Q: What does r²SCAN+D3(BJ) give for Sn3S5Te (space group No. 157)?
A: The bulk elastic modulus is 32 GPa.

Q: What does PET-MAD-S 1.6 (machine-learned potential) give for AgInTe2O8 (space group No. 12) (-1.5% isotropic strain within the (001) plane)?
A: The E_strain is 1.782 meV per atom and the average in-plane stress (σxx + σyy)/2 (tensile > 0) is -1.132 GPa.

Q: What does DFT-HSE06 give for Zr3MoAu2 (space group No. 123) (using the Zr3MoRh2 cell parameters)?
A: The density of states within about 0.2 eV of the Fermi energy is 0.693 states/eV per atom.

Task: estimate the SCAN+rVV10 result for CaPdAg4 (space group No. 216) (+0.5% isotropic strain within the (111) plane).
Answer: calculated VBM–CBM gap 0.00 eV